At the GGA-PBEsol level, a neutral zinc-site vacancy (site 1 of 6) in ordered Cd0.25Zn0.75O (Pm) (32-atom supercell, referenced to the pure elements) shows an E_f of 5.7 eV.